First-principles data

## monoclinic HfO2 in P21/c, C on O's site next to S on O's site, charge -2, at a 4-fold site of O and a 3-fold site of O, C1 symmetry
r²SCAN results
mean C–Hf distance (defect C to 4 Hf neighbours): 2.121 Å
total magnetic moment (spin contribution): 0 μB